Q: What does r2SCAN+U+rVV10 give for Cs2MoCl6 (Fm-3m)?
A: The depth of the opposite-spin VBM below the overall VBM is 0.66 eV and the spin splitting between the conduction band edges is 1.17 eV.

Task: estimate the r2SCAN meta-GGA result for CrO₈P₂ (C2/c, #15).
Answer: depth of the opposite-spin VBM below the overall VBM 0.73 eV and spin splitting between the conduction band edges 1.86 eV

Task: estimate the r2SCAN meta-GGA result for FrReF6 (R-3m).
Answer: depth of the opposite-spin VBM below the overall VBM 3.62 eV and spin splitting between the conduction band edges 0.82 eV

Q: What does r2SCAN+U give for MgMoNbO₆ (P4₂nm, #102)?
A: The depth of the opposite-spin VBM below the overall VBM is 0.82 eV and the spin splitting between the conduction band edges is 0.45 eV.

Task: estimate the r2SCAN+U result for CrCu₃O₁₆P₄ (Pm, #6).
Answer: depth of the opposite-spin VBM below the overall VBM 0.08 eV and spin splitting between the conduction band edges 0.42 eV

Task: estimate the r2SCAN+rVV10 result for C₁₈H₁₈Cu₃N₁₈Na₂O₆ (P1̄, #2).
Answer: depth of the opposite-spin VBM below the overall VBM 0.03 eV and spin splitting between the conduction band edges 1.07 eV

Q: What does r2SCAN meta-GGA give for NpCm₂N₄ (Pbam, #55)?
A: The depth of the opposite-spin VBM below the overall VBM is 0.79 eV and the spin splitting between the conduction band edges is 0.84 eV.

Task: estimate the r2SCAN+U result for CsBaPuBr6 (P-31c).
Answer: depth of the opposite-spin VBM below the overall VBM 1.20 eV and spin splitting between the conduction band edges 1.70 eV

Task: estimate the r2SCAN+U result for Cl₁₀Cs₃SU₂ (I4/mmm, #139).
Answer: depth of the opposite-spin VBM below the overall VBM 1.24 eV and spin splitting between the conduction band edges 1.00 eV

Q: What does r2SCAN+U give for MoO₄Zr (I4₁/amd, #141)?
A: The depth of the opposite-spin VBM below the overall VBM is 0.56 eV and the spin splitting between the conduction band edges is 0.51 eV.

Task: estimate the r2SCAN+U result for LaNpCl6 (P-6).
Answer: depth of the opposite-spin VBM below the overall VBM 1.50 eV and spin splitting between the conduction band edges 0.10 eV

Task: estimate the r2SCAN+rVV10 result for RbCuUSe3 (Cmcm).
Answer: depth of the opposite-spin VBM below the overall VBM 0.58 eV and spin splitting between the conduction band edges 0.99 eV

Task: estimate the r2SCAN meta-GGA result for GeO₆PdRh (P4₂nm, #102).
Answer: depth of the opposite-spin VBM below the overall VBM 0.15 eV and spin splitting between the conduction band edges 0.22 eV

Task: estimate the r2SCAN meta-GGA result for Ba7Ir(BO3)6 (R-3).
Answer: depth of the opposite-spin VBM below the overall VBM 0.20 eV and spin splitting between the conduction band edges 2.56 eV

Q: What does r2SCAN meta-GGA give for CeScSe₃ (Cmcm, #63)?
A: The depth of the opposite-spin VBM below the overall VBM is 0.41 eV and the spin splitting between the conduction band edges is 0.07 eV.

Q: What does r2SCAN+U give for Br₆K₂TlU (C2/m, #12)?
A: The depth of the opposite-spin VBM below the overall VBM is 2.00 eV and the spin splitting between the conduction band edges is 0.31 eV.